Ti on Zn's site in wurtzite ZnO (space group P63mc) (charge +2) was studied in r2SCAN meta-GGA (remark: such values missed their lab check, which had only other elements), where its Zn 2p ΔBE (initial state, defective minus perfect crystal, 11-atom average at 3.3 Å from the defect center) equals 1.07 eV.
Within r2SCAN meta-GGA, Zn on Ga's site in InGaZnO4 (space group P2/m) (Ga and Zn ordered in rows, charge -1) (remark: such values missed their lab check, which had only other elements) is found to have a Zn 2p XPS binding energy shift from the pristine host (initial-state approximation, one atom 0.0 Å away from the defect center) of -0.58 eV, a Ga 2p XPS binding energy shift from the pristine host (initial-state approximation, one atom 3.1 Å away from the defect center) of -0.59 eV, a Zn 2p ΔBE (initial state, defective minus perfect crystal, 2-atom average at 3.2 Å from the defect center) of -0.55 eV, a Ga 2p ΔBE (initial state, defective minus perfect crystal, 2-atom average at 3.3 Å from the defect center) of -0.43 eV, a Zn 2p ΔBE (initial state, defective minus perfect crystal, 4-atom average at 3.3 Å from the defect center) of -0.39 eV and an In 3d XPS binding energy shift from the pristine host (initial-state approximation, one atom 3.6 Å away from the defect center) of -0.34 eV.